Computed values

With HISS, we obtain for PdNb2Se6 (space group C2/m) a density of electronic states g(E) within roughly 0.4 eV on either side of the Fermi level of 0.126 states/eV per atom. Calculations on the point defect Pd_Au^0 in BiSnAuPd (space group P3m1) (periodic cell with 36 atoms) with BEEF-vdW yield a density of electronic states g(E) within roughly 0.4 eV on either side of the Fermi level of 0.459 states/eV per atom. With r²SCAN, we obtain for Rh3BaGe2 (space group Imma) a density of electronic states g(E) within roughly 0.4 eV on either side of the Fermi level of 0.388 states/eV per atom. Calculations on a neutral As-on-Nb antisite (site 1 of 6) in TaNb3AsP3 (space group Cm) (32-atom cell) with r²SCAN yield a density of electronic states g(E) within roughly 0.4 eV on either side of the Fermi level of 0.330 states/eV per atom. Calculations on the point defect Pd_Ta^0 in Cu4PdTa (space group F-43m) (periodic cell with 24 atoms) with MS0 yield a density of electronic states g(E) within roughly 0.4 eV on either side of the Fermi level of 0.455 states/eV per atom. With GGA-PBEsol, we obtain for the point defect Va_Ir^0 in GaIr2YCa (space group C2) (periodic cell with 35 atoms) a density of electronic states g(E) within roughly 0.4 eV on either side of the Fermi level of 0.520 states/eV per atom. Calculations on CoTiSi (space group P4/nmm) with MN12-L (remark: doubtful: the average over energy may be far from the value at the Fermi level itself, and can even change the other way) yield a density of electronic states g(E) within roughly 0.4 eV on either side of the Fermi level of 0.606 states/eV per atom. Calculations on the point defect La_i^0 in Al2Ga2YLa (space group P-3m1) (periodic cell with 24 atoms) with HSE yield a density of electronic states g(E) within roughly 0.4 eV on either side of the Fermi level of 0.324 states/eV per atom. With DFT-LDA, we obtain for the point defect Ge_Sn^0 in La2Cu2GeSn (space group P-6m2) (periodic cell with 24 atoms) a density of electronic states g(E) within roughly 0.4 eV on either side of the Fermi level of 0.528 states/eV per atom. Calculations on Br substituting for O (site 1 of 3) in Sr2Cu3O5 (space group Cmmm) (20% Br) with HISS yield a density of electronic states g(E) within roughly 0.4 eV on either side of the Fermi level of 0.118 states/eV per atom. With TASK, we obtain for the point defect In_Tl in Tl2AgPdCl6 (space group I4/m) (substituted fraction x = 1/6) a density of electronic states g(E) within roughly 0.4 eV on either side of the Fermi level of 0.233 states/eV per atom. With GGA-PBEsol, we obtain for the point defect Va_N^0 (site 2 of 3) in Nb2ZrN3 (space group P-6m2) (periodic cell with 48 atoms) a density of electronic states g(E) within roughly 0.4 eV on either side of the Fermi level of 0.364 states/eV per atom. Calculations on the point defect Va_S^0 (next to 1 Hf and 2 V) in a sheet of VHfS2Se2 (periodic cell with 36 atoms) with DFT-LDA yield a density of electronic states g(E) within roughly 0.4 eV on either side of the Fermi level of 0.468 states/eV per atom, a spin polarization ratio near the Fermi energy of 36.29 %, a total spin magnetic moment of the cell of 7.347 μ_B and a largest on-site spin moment of 1.287 μ_B. Calculations on the point defect O_N in PdCr3N (space group Pm-3m) (with 12.5% oxygen) with GGA-PBEsol (remark: not the ground state; doubtful) yield a density of electronic states g(E) within roughly 0.4 eV on either side of the Fermi level of 1.274 states/eV per atom. With r²SCAN, we obtain for the point defect Sn_Ga (next to 8 Ga and 4 Mg) in AlGa6Mg (space group P4/mmm) (with 8.33% tin) a density of electronic states g(E) within roughly 0.4 eV on either side of the Fermi level of 0.343 states/eV per atom. With HSE12s, we obtain for a neutral Sc-on-Y antisite (site 2 of 4) in Y4ScSe7 (space group Cm) (36-atom cell) a density of electronic states g(E) within roughly 0.4 eV on either side of the Fermi level of 0.153 states/eV per atom.